Calculated properties

PBEsol gives a neutral Ni vacancy in Pt3NiAl4 (R3) (under -0.5% of biaxial strain in the (0001) plane ({111} on the underlying cubic axes), 32-atom cell) an average outward displacement of the defect's nearest neighbors of -0.009 angstrom and a maximum displacement of a host atom from its unrelaxed position of 0.052 angstrom.
PBE+D3(BJ) predicts that BiScSe2Te (R3m) has a lattice parameter a of 4.040 angstrom, a unit-cell edge length c of 28.91 angstrom, a mass per unit volume of 6.576 g/cm^3, a mean nearest-neighbour distance of 2.823 angstrom and a mean interlayer d-spacing of 9.636 angstrom.
PBEsol gives tin incorporated on the germanium sublattice in Zr5Ge3 (No. 193) (dopant: Sn, 16.7%) a density of states within about 0.4 eV of the Fermi energy of 0.528 states/eV per atom.
PBEsol predicts that ordered Mg0.25Zn0.75O (No. 6) has a volume of 11.8 Å³/atom.
PBE predicts that the TiGeSi(110) surface (No. 22) (6.4 Å thick) has a density of states within about 0.2 eV of the Fermi energy of 0.511 states/eV per atom.
PBEsol gives Sr2TiRuO6 (No. 87) (remark: doubtful: it includes the strain energy of another functional's geometry) a formation energy referenced to the I4/mcm phases of SrRuO3 and SrTiO3 of -25.12 meV atom⁻¹.
optB88-vdW gives F substituting for O in PbSiO3 (Pm-3m) (1 in 24) (remark: doubtful: it includes the strain energy of another functional's geometry) a substitution energy E_sub of 1.01 eV.
PET-OMat-S+D3(BJ) (machine-learned potential) gives a neutral missing phosphorus atom (site 3 of 3) in ordered GaP0.6As0.2Sb0.2 (No. 8) (pure-element reservoirs, 30-atom supercell) an energy of formation of 3.08 eV.
MACE-MPA-0 (machine-learned potential) predicts that the η2-AlCu(100) surface (6.0 Å thick) has a surface energy per unit area of 1.27 J m-2.
SevenNet-l3i5 (machine-learned potential) predicts that Si3GeSn2 (No. 156) has a volume of 25.4 Å³/atom.
RPBE predicts that the (111) surface of fluorite-type CoSi2 (Fm-3m) (12.3 Å film) (remark: doubtful: it includes the strain energy of another functional's geometry) has a surface energy per unit area of 1.34 J m-2.
LDA gives an isolated sheet of BiSbTe3 (No. 160) (layer number N = 1) a cleavage energy Ecl of 0.31 J m-2.